Calculated properties

According to r2SCAN+D3(BJ), As (R-3m) has a density of states within about 0.2 eV of the Fermi level of 0.124 states/eV per atom. According to r2SCAN+rVV10, LaGa₂ (Fd3̄m, cubic) has a density of states within about 0.2 eV of the Fermi level of 0.512 states/eV per atom. At the DFT-PBEsol level, BaTlO₃ (Pm3̄m, cubic) shows a density of states within about 0.2 eV of the Fermi level of 0.387 states/eV per atom, a shear modulus (Hill average) of 52.00 GPa, a Young's modulus (Hill average) of 134.2 GPa, an elastic constant C11 of 200.2 GPa, an elastic constant C12 of 59.60 GPa and an elastic constant C44 of 42.42 GPa. At the DFT-HSE06 level, FeRh2In3 (P4/mmm) (remark: not the ground state) shows a density of states within about 0.2 eV of the Fermi level of 0.285 states/eV per atom, a spin polarisation near the Fermi level of 1.57 % and a largest spin moment on one atom of 2.754 μB.